Calculated properties

Mg at the (10-11)[1-210] symmetric tilt grain boundary in hcp Ru, substituting for Ru, 7.6 solute atoms per nm² | r2SCAN meta-GGA | min. Mg-Ru interatomic distance, d_min: 2.58 angstrom | shortest magnesium-magnesium distance: 2.70 angstrom | Bader charge qB of the Mg impurity: 1.58 e | expansion normal to the boundary relative to the clean boundary: 0.19 angstrom